Relaxed structures from a DFT study of these cases:
- H2 adsorbed on a full inhibitor layer of butyltrihydroxysilane (bound by Si(nBu)(OH)3 → SiC4H11O3* + ½ H2; 5.6 per nm²) on bare TiN(100)
- the reaction C4H11O3Si* + H2 → Si(nBu)(OH)3 + H* at a full inhibitor layer of butyltrihydroxysilane (bound by Si(nBu)(OH)3 → SiC4H11O3* + ½ H2; 5.6 per nm²) on bare TiN(100)

They can include metastable forms and reference structures, such as a clean host or a free molecule. Learned potentials proposed many of the starting structures, and made any amorphous part.

A slab (C36H100N80O27Si9Ti80), relaxed in r2SCAN+rVV10 with the first 80 atoms held:
332
Lattice="13.3585 0 0 0 13.3585 0 0 0 30" pbc="T T F"
N 0 0 6
N 6.679 0 6
Ti 4.676 0.668 6
Ti 11.355 0.668 6
N 2.672 1.336 6
N 9.351 1.336 6
Ti 0.668 2.004 6
Ti 7.347 2.004 6
N 5.343 2.672 6
N 12.023 2.672 6
Ti 3.34 3.34 6
Ti 10.019 3.34 6
N 1.336 4.008 6
N 8.015 4.008 6
Ti 6.011 4.676 6
Ti 12.691 4.676 6
N 4.008 5.343 6
N 10.687 5.343 6
Ti 2.004 6.011 6
Ti 8.683 6.011 6
N 0 6.679 6
N 6.679 6.679 6
Ti 4.676 7.347 6
Ti 11.355 7.347 6
N 2.672 8.015 6
N 9.351 8.015 6
Ti 0.668 8.683 6
Ti 7.347 8.683 6
N 5.343 9.351 6
N 12.023 9.351 6
Ti 3.34 10.019 6
Ti 10.019 10.019 6
N 1.336 10.687 6
N 8.015 10.687 6
Ti 6.011 11.355 6
Ti 12.691 11.355 6
N 4.008 12.023 6
N 10.687 12.023 6
Ti 2.004 12.691 6
Ti 8.683 12.691 6
Ti 0 0 8.112
Ti 6.679 0 8.112
N 4.676 0.668 8.112
N 11.355 0.668 8.112
Ti 2.672 1.336 8.112
Ti 9.351 1.336 8.112
N 0.668 2.004 8.112
N 7.347 2.004 8.112
Ti 5.343 2.672 8.112
Ti 12.023 2.672 8.112
N 3.34 3.34 8.112
N 10.019 3.34 8.112
Ti 1.336 4.008 8.112
Ti 8.015 4.008 8.112
N 6.011 4.676 8.112
N 12.691 4.676 8.112
Ti 4.008 5.343 8.112
Ti 10.687 5.343 8.112
N 2.004 6.011 8.112
N 8.683 6.011 8.112
Ti 0 6.679 8.112
Ti 6.679 6.679 8.112
N 4.676 7.347 8.112
N 11.355 7.347 8.112
Ti 2.672 8.015 8.112
Ti 9.351 8.015 8.112
N 0.668 8.683 8.112
N 7.347 8.683 8.112
Ti 5.343 9.351 8.112
Ti 12.023 9.351 8.112
N 3.34 10.019 8.112
N 10.019 10.019 8.112
Ti 1.336 10.687 8.112
Ti 8.015 10.687 8.112
N 6.011 11.355 8.112
N 12.691 11.355 8.112
Ti 4.008 12.023 8.112
Ti 10.687 12.023 8.112
N 2.004 12.691 8.112
N 8.683 12.691 8.112
N 0 0.003 10.247
Ti 4.669 0.651 10.222
Ti 11.354 0.668 10.224
N 9.356 1.334 10.239
Ti 0.665 2.01 10.239
Ti 7.366 1.997 10.211
N 5.345 2.67 10.233
Ti 3.327 3.348 10.213
Ti 10.021 3.342 10.236
N 8.016 4.004 10.226
Ti 6.015 4.69 10.214
Ti 12.7 4.674 10.229
N 10.692 5.343 10.244
Ti 2.007 6.016 10.24
Ti 8.688 6.004 10.217
N 6.682 6.684 10.226
Ti 4.67 7.346 10.217
Ti 11.356 7.348 10.241
N 2.673 8.021 10.247
Ti 0.67 8.68 10.226
Ti 7.345 8.684 10.235
N 12.024 9.351 10.247
Ti 3.34 10.031 10.243
Ti 10.021 10.013 10.225
N 8.016 10.684 10.245
Ti 6.013 11.356 10.222
Ti 12.69 11.357 10.24
Ti 2.004 12.694 10.223
Ti 8.682 12.687 10.233
N 6.68 -0.001 10.259
N 2.67 1.34 10.261
N 12.024 2.673 10.269
N 1.337 4.012 10.251
N 4.008 5.345 10.258
N 0.002 6.679 10.272
N 9.35 8.012 10.267
N 5.342 9.353 10.265
N 1.335 10.689 10.268
N 4.008 12.022 10.251
N 10.686 12.021 10.268
Ti 5.349 2.67 12.214
Ti 13.354 0.011 12.33
N 4.675 0.694 12.31
N 11.36 0.659 12.286
Ti 9.344 1.336 12.322
N 0.657 2.025 12.324
N 7.34 2.004 12.301
N 3.368 3.333 12.278
N 10.006 3.347 12.318
Ti 1.361 4.021 12.343
N 6.012 4.665 12.302
N 12.705 4.664 12.291
Ti 10.686 5.345 12.325
N 2.014 6.026 12.335
N 8.681 5.988 12.274
Ti 6.674 6.67 12.284
N 4.683 7.338 12.273
N 11.347 7.354 12.335
Ti 2.678 8.017 12.332
N 0.675 8.673 12.283
N 7.334 8.683 12.326
Ti 12.015 9.347 12.331
N 3.334 10.042 12.333
N 10.02 9.996 12.284
Ti 8.013 10.677 12.325
N 6.015 11.346 12.283
N 12.68 11.368 12.327
Ti 4.015 12.047 12.346
N 2.011 12.689 12.282
N 8.674 12.695 12.319
Ti 6.692 0.01 12.436
Ti 2.675 1.347 12.438
Ti 12.016 2.683 12.447
Ti 8.001 4 12.359
Ti 0.007 6.681 12.446
Ti 9.335 7.994 12.433
Ti 5.346 9.36 12.425
Ti 1.34 10.695 12.428
Ti 10.689 12.021 12.431
Ti 4.045 5.342 12.459
H 7.849 3.99 14.162
O 0.177 0.1 14.418
O 2.516 1.332 14.356
O 9.49 1.365 14.388
O 11.793 2.656 14.412
O 1.685 4.082 14.439
O 4.075 5.283 14.385
O 10.874 5.394 14.415
O 6.719 6.606 14.41
O 13.244 6.581 14.407
O 9.115 7.782 14.387
O 2.841 8.133 14.426
O 5.208 9.296 14.39
O 12.188 9.416 14.429
O 1.188 10.621 14.389
O 8.185 10.688 14.427
O 10.535 11.912 14.388
O 6.581 13.314 14.361
O 4.178 12.269 14.453
H 6.014 6.034 14.763
H 9.118 0.591 14.945
H 10.328 4.701 14.929
H 7.815 9.9 14.947
H 1.201 3.371 14.987
H 8.76 3.741 15.013
H 2.49 7.335 14.966
H 11.775 8.653 14.967
H 3.829 11.49 15.001
H 13.147 12.691 14.969
H 3.87 1.447 15.167
H 12.99 2.451 15.24
H 10.312 7.653 15.249
H 6.338 9.018 15.225
H 2.361 10.485 15.227
H 11.691 11.752 15.24
H 7.689 13.057 15.231
Si 1.282 0.946 15.322
Si 10.489 2.302 15.31
Si 2.833 4.89 15.34
Si 11.981 6.205 15.343
H 1.121 6.313 15.267
Si 7.866 7.401 15.339
Si 3.945 8.961 15.343
Si 13.298 10.238 15.344
Si 9.288 11.521 15.344
Si 5.287 13.161 15.334
O 9.589 3.647 15.633
O 4.708 1.278 15.671
O 0.507 2.331 15.757
O 1.997 6.252 15.774
O 11.185 7.583 15.775
O 7.184 8.824 15.779
O 3.224 10.368 15.773
O 12.556 11.637 15.784
O 8.55 12.916 15.778
H 4.676 6.989 16.547
H 11.272 0.448 16.644
H 3.779 3.039 16.627
H 12.933 4.347 16.611
H 9.194 5.806 16.59
H 0.755 8.302 16.568
H 10.084 9.583 16.594
H 6.091 11.238 16.563
H 2.055 12.38 16.589
H 6.904 4.808 16.683
C 8.332 6.429 16.831
C 1.787 0.05 16.854
C 10.956 1.47 16.893
C 3.385 4.028 16.88
C 12.522 5.327 16.877
C 4.451 8.018 16.861
C 0.461 9.317 16.861
C 9.794 10.604 16.866
C 5.771 12.243 16.875
H 2.727 0.512 17.18
H 4.271 4.587 17.214
H 0.029 5.899 17.237
H 5.415 8.436 17.171
H 1.393 9.793 17.187
H 10.723 11.077 17.205
H 6.688 12.725 17.232
H 11.862 1.956 17.274
C 7.246 5.533 17.434
H 8.949 1.046 17.608
H 8.683 7.149 17.583
H 1.468 3.43 17.704
H 10.676 4.564 17.714
H 6.373 6.126 17.723
H 7.884 10.07 17.748
H 3.857 11.683 17.741
H 13.194 12.981 17.7
H 2.565 7.542 17.82
H 11.929 8.767 17.775
C 0.79 0.048 18.019
C 9.895 1.437 17.996
C 2.385 3.925 18.039
C 11.523 5.182 18.027
C 8.81 10.571 18.041
C 3.525 7.992 18.079
C 12.861 9.263 18.056
C 4.802 12.13 18.056
H 0.581 1.079 18.326
H 9.69 2.457 18.333
H 8.639 4.195 18.333
H 11.104 6.163 18.284
H 8.534 11.594 18.318
H 2.086 4.93 18.363
H 3.313 9.02 18.397
H 12.593 10.282 18.358
H 4.565 13.133 18.431
H 6.346 3.134 18.52
C 7.765 4.77 18.647
H 5.625 10.293 18.797
H 10.563 12.938 18.839
H 3.264 2.16 18.889
H 4.357 6.198 18.91
H 0.433 7.533 18.915
H 9.74 8.862 18.945
H 1.554 11.597 18.881
H 12.579 3.585 18.994
C 10.331 0.593 19.188
C 2.956 3.158 19.227
C 4.143 7.22 19.242
C 0.123 8.533 19.242
C 9.411 9.863 19.25
C 5.393 11.293 19.185
C 1.309 12.614 19.214
C 6.731 3.841 19.261
C 12.163 4.563 19.263
H 8.121 5.488 19.396
H 5.113 7.666 19.496
H 1.045 9.048 19.537
H 6.355 11.723 19.485
H 11.269 0.994 19.59
H 3.871 3.652 19.566
H 13.019 5.177 19.568
H 10.322 10.39 19.557
H 2.253 13.052 19.556
H 5.883 4.408 19.652
H 8.333 0.141 19.898
H 1.073 2.508 20.092
H 7.151 3.263 20.087
H 3.526 10.723 20.135
H 12.737 12.092 20.053
H 10.356 3.764 20.162
H 11.643 7.866 20.178
H 7.552 9.207 20.156
C 9.278 0.533 20.285
H 2.3 6.692 20.256
C 1.984 3.032 20.391
C 11.196 4.41 20.429
C 12.554 8.41 20.441
C 8.46 9.751 20.432
C 4.487 11.171 20.401
C 0.321 12.547 20.369
C 3.257 7.17 20.479
H 0.091 0.188 20.749
H 9.077 1.528 20.691
H 10.784 5.378 20.727
H 1.687 4.017 20.763
H 12.254 9.394 20.812
H 8.154 10.738 20.787
H 4.28 12.152 20.839
H 3.044 8.175 20.853
H 9.593 13.252 21.112
H 2.426 2.481 21.224
H 4.942 10.55 21.176
H 0.716 11.958 21.199
H 11.687 3.973 21.301
H 3.731 6.607 21.285
H 13.036 7.876 21.263
H 8.925 9.225 21.268
